Computed values

* reaction Rh(EtCp)(chd)* + O* → Rh(cyclo[C(CHCH3)CHCHCHCH])(chd)* + OH* on Rh(100), chd: 1,3-cyclohexadiene: RPBE//rev-vdW-DF2 (remark: this method puts whole depositions too far uphill; a bond is so stretched that an adsorbate may be little more than its pieces; an adsorbate's ring lies on the surface, and has nearly left its metal) energy of reaction with all species adsorbed separately -2.00 eV
* CH3CHCH2N(CH3)CH3(ads) → CH3CHCHN(CH3)CH3(ads) + H(ads) on Al/Cu-terminated θ-CuAl2(101): rev-vdW-DF2 (remark: this method missed its lab check) energy barrier for the surface reaction from the adsorbed initial state 1.11 eV
* β-Si3N4 in P63/m, Pd on Si's site, charge +1, spin 1/2, about Cs symmetry, nucleus: Si with 4 N at 1.72 to 1.73 Å, 3.15 Å from the atom with the most spin, mean of 2 alike: DD-PBE0 on HSE06 geometries (remark: the isotropic part lacks core polarization) ²⁹Si Fermi contact term -5.84 MHz, ²⁹Si dipolar hyperfine coupling T (A∥ = a_iso + 2T) -1.42 MHz
* initial complex formed between RhH(CO)3 and PH3 in the gas phase before the oxidative-addition step that yields RhH2(PH2)(CO)3, spin multiplicity 1: r2SCAN-D4//ωB97X-D3(BJ) (remark: not checked against measurements) enthalpy at 298 K with respect to the infinitely separated reactants -89.2 kJ/mol
* In/Ag(100), single adatom at a close-packed step: transition-state theory on PBEsol with r2SCAN+rVV10's prefactor (remark: the same calculation in r2SCAN+rVV10 missed its lab check on barriers) jump rate per path over the step edge to the lower terrace at 25 °C 2300 s⁻¹, jump rate per path over the step edge to the lower terrace at 100 °C 150000 s⁻¹, jump rate per path over the step edge to the lower terrace at 250 °C 1.7e+07 s⁻¹, jump rate per path over the step edge to the lower terrace at 400 °C 2.3e+08 s⁻¹
* cubic GaAs, As-B pair (As_Ga–B_Ga), charge +2, atom: B with 4 As at 2.15 to 2.20 Å, part of the defect: r2SCAN ΔSCF (remark: such values missed their lab check, which had only other elements; one k-point can split like atoms by about 0.3 eV) ΔEB(B 1s) relative to B_Ga (q = 0) 0.51 eV, initial-state component of the B 1s XPS chemical shift, referenced to boron substituting for gallium in the 0 charge state 0.52 eV, B 1s XPS shift due to final-state effects (referenced to boron substituting for gallium in the 0 charge state) -0.01 eV
* wurtzite GaN, Mg-F pair (Mg_Ga–F_i), charge -1, spin 1/2, about Cs symmetry, nucleus: Ga with 4 N at 1.95 to 1.96 Å, 1.95 Å from the atom with the most spin, mean of 2 alike: DD-PBE0 on HSE06 geometries ⁶⁹Ga quadrupole coupling constant 18.3 MHz, ∫(ρ↑ − ρ↓) dV over the atom's Voronoi cell -0.006 electrons
* diamond (C), substitutional In atom (In_C), total magnetic moment 2 μB for q = +1 and 1 μB for q = 0: r2SCAN (remark: such values missed their lab check) emission FWHM at 0 K for electron capture in charge state +1 0.12 eV
* AlN in P6_3mc, #186, ordered alloy formed by replacing 1 out of every 8 N atoms with Sb, wurtzite-type, modeled with an uncharged Al8N7Sb cell in space group P3m1: r2SCAN (remark: good to about 1 Å³) (V_alloy − V_host) per Sb atom 27.0 Å^3
* amorphous SiBCN with 8 at.% H (Si28B24N54C8H10 model), reaction Si-N + HBr → Si-Br + H-N of one molecule with one Si-N bond, at one Si–N bond (1.78 Å) chosen for its low-lying transition state, where the attacked Si has 3 N and 1 C neighbors and the leaving N has 3 Si, at 107° and 119° to the bond: r2SCAN+rVV10 (remark: the glass is a bond-switching model; other bonds change too; this glass's gap and easiest reactions may be those of defects; the molecule splits at another bond first; the attacked bond doesn't fully break) ZPE-corrected minus uncorrected reaction energy (both measured from the free gas and the empty glass) 0.16 eV
* unsupported 5-cation-layer ZrO2 (211) slab cleaved from the antipolar Pbca phase, clean surfaces, biaxial strain ε = -3%, indices of the 10.1 × 5.3 × 5.1 Å bulk cell: r2SCAN+rVV10 (remark: not checked against measurements) specific surface energy (mean of both faces, relative to the equally strained crystal) 1.31 J/m², formation energy from unstrained monoclinic (P21/c) bulk 454.9 meV per cation, E_rel of the parent bulk at equal strain (ref. unstrained bulk m-phase, P21/c) 104.2 meV per cation, absolute vacuum-level difference between the two surfaces 0.00 eV
* a-InGaZnO4, O atom (bonded to 1 In, 1 Ga and 1 Zn; 1.76 Å from the defect) at interstitial H (charge +1; as a hydroxyl; nearest metals Ga at 2.3 Å, In at 2.5 Å, Zn at 2.5 Å, In at 2.8 Å and In at 3.4 Å): LAK on r2SCAN geometries (remark: such values missed their lab check; a learned potential made the glass; includes a lasting rearrangement of the glass) ¹⁷O quadrupole coupling C_Q (eQV_zz/h) 3.70 MHz
* HF-mediated Si–N bond cleavage in the SiF3-NHSi(NH2)3 cluster model of SiN_x in water, 1 M etchant, 3 more waters treated explicitly, associative channel: r2SCAN-D4/SMD//B3LYP-D4 (remark: this method missed its lab check; the change with temperature is unreliable; another path, with a much lower barrier, may be taken instead; ωB97M-V's Si-N barriers are far below those from measured etch rates) base-10 logarithm of the per-bond Eyring rate in s⁻¹ at 80 °C and an etchant concentration of 1 mol L⁻¹ 7.4
* amorphous SiO2 with 4.1 OH per nm², Cl atom (bonded to Ta; Cl-Ta 2.26 Å) of intact adsorbed TaCl5, coverage 0.69 per nm²: HSE06 ΔSCF on r2SCAN+rVV10 geometries (remark: not checked against measurements; one small patch, and a learned potential made the glass; the surface is metastable, as it has a lower form) ΔBE Cl 2p3/2 vs. gaseous TaCl5 reference averaged over 5 Cl atoms bonded to Ta -0.89 eV
* Zn on Hf's site near the interface of amorphous HfO2 on amorphous InGa3Zn2O8, 2.5 Å into the amorphous HfO2 from interface 2, at a site bonded to 6 O: TASK (remark: one site in one model; a metastable level in HSE06; the glass itself may hold the carrier; includes a wider rearrangement of the stack; involves a charge at which the stack's own anions bond to each other; the same calculation in HSE06 missed its lab check) +2/+1 CTL referenced to the VBM of amorphous InGa3Zn2O8 0.79 eV
* reaction CuH* + H* → Cu* + H2* on Al/Cu-terminated η2-CuAl(001) (axes b < c < a): r2SCAN+rVV10//rev-vdW-DF2 (remark: this method puts whole depositions too far uphill) energy of reaction with all species adsorbed separately 1.08 eV
* initially bare monoclinic WO3 (001) surface at a HBr coverage of 5.5 nm⁻², removal of one surface atom as WO2Br2(g), A = 1.08 nm² per surface cell: RPBE//r2SCAN+rVV10 (remark: not checked against measurements; an upper bound) energy cost of removal at the easiest site found, with any ligands abstracted from the surface 1.05 eV
* amorphous In-Ga-Zn-O (In:Ga:Zn = 1:1:2), O atom (bonded to 3 In and 1 Zn; 3.74 Å from the defect) at interstitial H (charge -1; as a hydroxyl; nearest metals Ga at 2.3 Å, Ga at 2.4 Å, In at 2.8 Å, In at 2.8 Å and Zn at 2.9 Å): LAK on r2SCAN geometries (remark: such values missed their lab check; a learned potential made the glass; it may ionize in a larger cell; metals trap two of the electrons, and in HSE06 such forms are almost never as stable as charge +1; includes a lasting rearrangement of the glass; the sign means little, as η is near 1) ¹⁷O quadrupole coupling C_Q (eQV_zz/h) -2.34 MHz
* O-substituted SiGe (F-43m, 1.56% O occupancy on the Ge site, 3.7×10²⁰ cm⁻³), ordered alloy, periodic array of neutral dopants, at the undoped r2SCAN lattice, site symmetry mm2, no spin-orbit coupling: r2SCAN (remark: not checked against measurements) root-mean-square matrix element for electron scattering by dopants, multiplied by the cell volume, at wavevector transfer 0.57 Å⁻¹ and 0.04 eV from the band edge 10 eV Å³
* Be-substituted polar orthorhombic ZrO2 with Be on 3.12% of cation sites and 1.56% of the O sites vacant to compensate it, (111)-oriented film at 0% biaxial strain, single Zr31BeO63 special quasirandom structure, lowest unconstrained polarization-switching path found for 32 formula units: r2SCAN+rVV10 (remark: not checked against measurements) energy barrier for polarization reversal 20.9 meV per formula unit
* reaction MoO2(acac)2* → MoO(acac)2* + O* on Mo(110) precovered with 5.7 CH3 per nm², 1.75 nm² cell, acac: acetylacetonate: rev-vdW-DF2 (remark: this method missed its lab check on clean surfaces' barriers; no saddle, and the path may rise further) activation energy along the proposed path, from the adsorbed reactant 0.28 eV, E_max of the proposed path vs. gas-phase reactant -3.59 eV
* wurtzite Al0.75Sc0.25N with Hf on 2.08% of the cation sites and C on 2.08% of the anion sites, stress-free, one quasi-random Al35Sc12HfCN47 cell, lowest unconstrained path found for polarization reversal in 48 formula units: r2SCAN (remark: not checked against measurements) energy barrier for polarization reversal 67.0 meV per formula unit
* CH3CHCH(a) → CH2CHCH(a) + H(a) on the Al-terminated (100) face of NiAl: r2SCAN+rVV10//rev-vdW-DF2 (remark: the same calculation in rev-vdW-DF2 missed its lab check) energy barrier for the surface reaction from the adsorbed initial state 1.03 eV
* Sn on Ga's site with added H near the interface of amorphous Al2O3 on β-Ga2O3(-201), β-Ga2O3, d = 7.0 Å from interface 1: r2SCAN (remark: one site in one model; its depth differs with its charge; this method missed its lab check) O-H bond distance, charge state +2 1.020 Å, harmonic O–H stretching wavenumber in charge state +2 2655 cm⁻¹, anharmonic O–H stretching frequency, charge state +2 2102 cm⁻¹, harmonic O–D stretching frequency, charge state +2 1933 cm⁻¹, O-D stretch frequency including anharmonicity, defect charge +2 1647 cm⁻¹
* 2H-MoSe2 in P63/mmc, interstitial Pt, with the pure elements as reservoirs: HSE06 (remark: a lower state may be missing; a hybrid suits this metal reservoir poorly; not checked against measurements) midgap formation energy 1.72 eV, equilibrium charge state for a mid-gap Fermi level 0.00 e, formation energy at the VBM for charge state 0 1.72 eV
* pseudomorphic Si0.5Ge0.5/Si(001), Si atom (bonded to 4 Si at 2.35 to 2.62 Å; 2.1 Å from the defect's centre; 0.7 Å into the Si from the interface) at a Si vacancy (charge -2; 2.0 Å into the Si from the interface) in a stack: PBEsol ΔSCF on HSE06 geometries (remark: atoms' shifts narrowly missed their lab check; one small model of the interface; the frozen core made Si's shifts 12% too large in test molecules; includes this model's interface dipole) Si 2p XPS chemical shift relative to the average binding energy inside defect-free Si0.5Ge0.5 -0.72 eV, initial-state contribution to the Si 2p core-level shift relative to the mean line position inside defect-free Si0.5Ge0.5 -0.60 eV, final-state contribution to the Si 2p binding-energy shift relative to the mean line inside defect-free Si0.5Ge0.5 -0.12 eV
* Ti substituting for Si at the coincidence interface of Si-terminated CoSi2(111) with Ti(0001), substituting on the most open Si site, one solute atom per 0.86 nm², matched at 7:12 surface cells, rotated by 10.9°, Ti strained by -2.2% and -2.2%: r2SCAN (remark: not checked against measurements; an idealized interface, with no sites tried inside the Ti; the partner has distorted; the host has moments that may be an artifact; the interface was relaxed in a higher electronic state) E_seg vs. substitutional solute in bulk CoSi2 (E_seg < 0: segregation favored) -0.45 eV
* short-circuited Ag(110)/Pca2_1-Hf0.5Zr0.5O2(001)/Ag(110) heterostructure, tFE = 8 cation layers, ordered alloy, Ag (FCC) strained to match the FE, single domain, abrupt metal/FE interfaces, P = 0 for cubic fluorite: r2SCAN+rVV10 (remark: this method missed its lab check; the electrode is strained by up to 6.8%; an electrode reconstructed; includes any change in the interface's bonding) electron barrier with polarization pointing away from the electrode minus that with it pointing toward the electrode 0.47 eV, λ_eff of the electrode/film interface 0.043 Å
* amorphous In-Ga-Zn-O (In:Ga:Zn = 1:3:2), O atom (neighbours Zn at 1.89 Å (which has 4 O), Ga at 1.90 Å (5 O), Ga at 1.99 Å (3 O); 3.13 Å from the defect) at an O vacancy holding one H (charge -1; as H on metal; the missing O was bonded to 2 Ga and 1 Zn; nearest metals Ga at 1.5 Å, Ga at 1.6 Å, Zn at 2.0 Å, Ga at 3.5 Å and Zn at 3.5 Å): r2SCAN ΔSCF (remark: not checked against measurements; a learned potential made the glass; metals trap two of the electrons, and in HSE06 such forms are almost never as stable as charge +1; without the cell's charged background, about 0.2 eV higher per unit of positive charge) O 1s BE shift vs. mean O BE of the defect-free film -0.76 eV
* amorphous Al2O3 layer between (110)-oriented molybdenum electrodes with an additional 6.2 oxygen atoms per square nanometre, O atom (bonded to 3 Al at 1.76 to 1.94 Å; 2.7 Å from the defect's centre; 3.6 Å into the amorphous Al2O3 from the electrode's outer plane) at interstitial Cl (2.2 Å into the amorphous Al2O3 from the electrode's outer plane) in a stack: PBEsol ΔSCF on r2SCAN geometries (remark: atoms' shifts narrowly missed their lab check; one small model of the interface; the stack has a lower, rebuilt form; includes a wider rearrangement of the stack; the oxide's binding energies are probably too high) O 1s XPS peak position in binding energy (EF = 0, calibrated to one measured peak) 531.46 eV
* monoclinic Ga2O3, Al-Li pair (Al_Ga–Li_Ga), charge +1, spin 3/2, on the Ga site with 4 O at a mean 1.84 Å and the Ga site with 6 O at a mean 2.00 Å, about C1 symmetry, nucleus: Li with 4 O at 1.82 to 1.94 Å, part of the defect, 1.94 Å from the atom with the most spin: HSE06 (remark: the ground state is unsure) smallest-magnitude principal component of the ⁷Li HFC tensor -2.46 MHz, ⁷Li A-tensor eigenvalue with the second-largest absolute value -2.81 MHz, largest-magnitude principal value of the ⁷Li hyperfine tensor -4.48 MHz
* iodine transfer from adsorbed SiI3 to the Si-terminated (10-11) surface of hexagonal MoSi2 to form adsorbed SiI2: rev-vdW-DF2 (remark: not checked against measurements; the surface itself rearranges; an adsorbate has partly split) energy of reaction with all species adsorbed separately -0.72 eV